| formula | space group | functional | Ge 4s orbital occupancy per atom | germanium 4s band centre (filled states only, Fermi level at zero) [eV] | Ge 4p orbital occupancy per atom | germanium 4p band centre (filled states only, Fermi level at zero) [eV] |
|---|---|---|---|---|---|---|
| tetragonal Y2Pd4AlGe3 | P-4m2 | DFT-r2SCAN | 1.4 | -9.25 | 3.0 | -3.41 |